Computed values

crystal, case, theory, remark, energy of the heaped or upright form less the flat-lying form [eV]
a 6-atom Ru cluster on Cu(111), unreacted with the surface, RPBE, the same calculation in r2SCAN+rVV10 missed its lab check; its magnetic state differs between methods, 0.85
"a 3-atom Al cluster on Ru(0001), with a full layer of H in fcc hollows", unreacted with the surface, RPBE, "the same calculation in r2SCAN+rVV10 missed its lab check; rests on an intact structure that is metastable against reacting with the surface; the heaped form may be barely stable, or a saddle", 0.85
Ir_2 on clean RuAl(110), without surface reaction, r2SCAN+rVV10, this method missed its lab check; the program warned about an electronic state; the slab's magnetism may be an artefact, 3.29
3-atom gold cluster on an unsupported MoS2 monolayer with one out of 16 upper-layer S atoms missing, without surface reaction, r2SCAN+rVV10, this method missed its lab check; the flat form isn't level, -0.26
W4 adsorbed on clean wurtzite ZnO(10-10), without surface reaction, GGA-PBEsol, the same calculation in r2SCAN+rVV10 missed its lab check; rests on an intact structure that is metastable against reacting with the surface, -0.35
silver cluster (n = 6) on a bare monoclinic-phase HfO2(-111) substrate, without surface reaction, HSE06+D3(BJ)//r2SCAN+rVV10, the same calculation in r2SCAN+rVV10 missed its lab check; the flat form isn't level, 0.00
supported Mg_5 cluster on a single layer of WSe2, without surface reaction, GGA-PBEsol, the same calculation in r2SCAN+rVV10 missed its lab check, 0.32
supported Ni_3 cluster on a single layer of WS2, without surface reaction, GGA-PBEsol, the same calculation in r2SCAN+rVV10 missed its lab check, 1.44
"Sb5/H-Si(111), with one H on every top Si atom", without surface reaction, GGA-PBEsol, the same calculation in r2SCAN+rVV10 missed its lab check; rests on an intact structure that is metastable against reacting with the surface, -1.03
supported Cu_5 cluster on 1L PtSe2 (1T polytype), without surface reaction, r2SCAN+rVV10, this method missed its lab check; the flat form isn't level, 0.09
a 6-atom Cu cluster on bare GaN(10-10), unreacted with the surface, HSE06+D3(BJ)//r2SCAN+rVV10, the same calculation in r2SCAN+rVV10 missed its lab check, -0.12
a 4-atom Sb cluster on Mo(110), unreacted with the surface, r2SCAN+rVV10, this method missed its lab check; a much lower form may have been missed, 4.70